Formula  Case  Functional  Remark  Isotropic ⁶⁹Ga hyperfine interaction A_iso [MHz]  Smallest-magnitude principal value of the ⁶⁹Ga hyperfine tensor [MHz]  ⁶⁹Ga hyperfine tensor eigenvalue of second-largest magnitude [MHz]  Largest-magnitude ⁶⁹Ga A-tensor principal component [MHz]
Ga-Zn-O in the amorphous phase (Ga:Zn at. ratio 5:1)  Ga atom (neighbours O at 1.79, 1.84, 1.86 and 1.90 Å; nearest metal Ga at 3.00 Å; 4.54 Å from the defect) at an O vacancy holding one H (charge 0; as H on metal; the missing O was bonded to 2 Ga and 1 Zn; nearest metals Ga at 1.6 Å, Ga at 1.9 Å, Zn at 2.3 Å, Ga at 3.0 Å and Ga at 3.3 Å)  LAK on r²SCAN geometries  not checked against measurements; a learned potential made the glass; the isotropic part lacks core polarization; this form is never the stable one in HSE06  72.8  69.8  70.0  78.6
amorphous indium gallium zinc oxide with an atomic ratio of In:Ga:Zn = 1:1:2  Ga atom (neighbours O at 1.85, 1.86, 1.87 and 1.92 Å; nearest metal Zn at 2.81 Å; 4.06 Å from the defect) at an O vacancy with one H 4.3 Å away (charge 0; as H on metal; the missing O was bonded to 2 In and 2 Zn; the metals nearest to the vacant site are Zn at 1.9 Å, In at 2.1 Å, Zn at 2.2 Å, Zn at 2.6 Å and Zn at 3.2 Å)  DFT (r2SCAN)  not checked against measurements; a learned potential made the glass; it may ionize in a larger cell; this method's Ga and In couplings were 30 to 70% too small in two measured radicals; the isotropic part lacks core polarization; this form is never the stable one in HSE06  124  121  121  131
low-density a-InGaZnO4 (ρ = 5.24 g/cm³)  Ga atom (neighbours O at 1.80, 1.86 and 1.87 Å; nearest metal Zn at 2.66 Å; 2.66 Å from the defect) with the most spin in its sphere at an O vacancy holding one H (charge 0; as H on metal; the missing O was bonded to 2 In and 2 Zn; nearest metals In at 2.0 Å, Zn at 2.2 Å, Zn at 2.2 Å, In at 2.2 Å and Ga at 2.7 Å)  LAK on r²SCAN geometries  not checked against measurements; a learned potential made the glass; it may ionize in a larger cell; the isotropic part lacks core polarization; this form is never the stable one in HSE06  1573  1500  1505  1713
Ga-Zn-O in the amorphous phase (Ga:Zn at. ratio 1:2)  Ga atom (neighbours O at 1.81, 1.88 and 1.90 Å; nearest metal Zn at 2.55 Å; 2.13 Å from the defect) with the most spin in its sphere at an O vacancy holding one H (charge 0; as H on metal; the missing O was bonded to 2 Ga and 1 Zn; nearest metals Zn at 1.6 Å, Ga at 1.9 Å, Ga at 2.1 Å, Zn at 3.1 Å and Zn at 3.5 Å)  LAK on r²SCAN geometries  not checked against measurements; a learned potential made the glass; the isotropic part lacks core polarization; this form is never the stable one in HSE06  2136  2046  2054  2308
amorphous indium gallium zinc oxide with an atomic ratio of In:Ga:Zn = 1:3:2  Ga atom (neighbours O at 1.86, 1.88, 1.88 and 1.94 Å; nearest metal Ga at 3.04 Å; 3.99 Å from the defect) at an O vacancy with one H 3.6 Å away (charge 0; as H on metal; the missing O was bonded to 1 Ga and 3 Zn; the metals nearest to the vacant site are Zn at 1.4 Å, Ga at 1.8 Å, Ga at 3.2 Å, Zn at 3.4 Å and Ga at 3.6 Å)  HSE06 on r²SCAN geometries  not checked against measurements; a learned potential made the glass; this method's Ga and In couplings were 30 to 70% too small in two measured radicals; the isotropic part lacks core polarization; this form is never the stable one in HSE06  45.3  43.4  43.9  48.5
amorphous indium gallium zinc oxide with an atomic ratio of In:Ga:Zn = 1:3:6  Ga atom (neighbours O at 1.81, 1.84, 1.87 and 1.87 Å; nearest metal Zn at 2.84 Å; 4.39 Å from the defect) at an O vacancy holding one H (charge 0; as H on metal; the missing O was bonded to 1 In, 1 Ga and 1 Zn; nearest metals Ga at 2.1 Å, Zn at 2.2 Å, In at 2.2 Å, Zn at 3.3 Å and Zn at 3.5 Å)  DFT (r2SCAN)  not checked against measurements; a learned potential made the glass; it may ionize in a larger cell; this method's Ga and In couplings were 30 to 70% too small in two measured radicals; the isotropic part lacks core polarization; this form is never the stable one in HSE06  82.5  79.9  80.2  87.4
amorphous indium gallium zinc oxide with an atomic ratio of In:Ga:Zn = 1:4:1  Ga atom (neighbours O at 1.83, 1.87, 1.88 and 1.90 Å; nearest metal In at 3.11 Å; 6.9 Å from the defect) at an O vacancy holding one H (charge 0; as H on metal; the missing O was bonded to 1 In and 2 Ga; nearest metals Ga at 1.7 Å, Ga at 2.1 Å, In at 3.0 Å, Ga at 3.2 Å and Ga at 3.3 Å)  DFT (r2SCAN)  not checked against measurements; a learned potential made the glass; it may ionize in a larger cell; this method's Ga and In couplings were 30 to 70% too small in two measured radicals; the isotropic part lacks core polarization; this form is never the stable one in HSE06  121  119  119  126
a-Ga2O3  Ga atom (neighbours O at 1.81, 1.85, 1.86 and 1.86 Å; nearest metal Ga at 2.76 Å; 4.61 Å from the defect) at an O vacancy holding one H (charge 0; as H on metal; the missing O was bonded to 3 Ga; nearest metals Ga at 1.7 Å, Ga at 2.5 Å, Ga at 2.7 Å, Ga at 3.2 Å and Ga at 3.7 Å)  LAK on r²SCAN geometries  not checked against measurements; a learned potential made the glass; the isotropic part lacks core polarization; this form is never the stable one in HSE06  36.1  33.9  34.1  40.4
amorphous In-Ga-Zn oxide (In:Ga:Zn = 1:2:1)  Ga atom (neighbours O at 1.82, 1.87 and 1.89 Å; H at 1.58 Å; nearest metal Zn at 2.86 Å; 1.58 Å from the defect) at an O vacancy with one H 2.0 Å away (charge 0; as H on metal; the missing O was bonded to 2 Ga and 1 Zn; the metals nearest to the vacant site are Ga at 1.6 Å, Zn at 2.1 Å, Ga at 2.3 Å, Ga at 3.1 Å and Zn at 3.1 Å)  DFT (r2SCAN)  not checked against measurements; a learned potential made the glass; this method's Ga and In couplings were 30 to 70% too small in two measured radicals; the isotropic part lacks core polarization; this form is never the stable one in HSE06  53.2  46.9  47.3  65.4
In-Ga-O in the amorphous phase (In:Ga at. ratio 1:2)  Ga atom (neighbours O at 1.81, 1.84, 1.86 and 1.87 Å; nearest metal Ga at 2.93 Å; 7.22 Å from the defect) at an O vacancy holding one H (charge 0; as H on metal; the missing O was bonded to 4 Ga; nearest metals Ga at 1.7 Å, Ga at 2.0 Å, Ga at 2.1 Å, Ga at 2.1 Å and Ga at 3.3 Å)  DFT (r2SCAN)  not checked against measurements; a learned potential made the glass; this method's Ga and In couplings were 30 to 70% too small in two measured radicals; the isotropic part lacks core polarization; this form is never the stable one in HSE06  55.2  52.4  52.6  60.4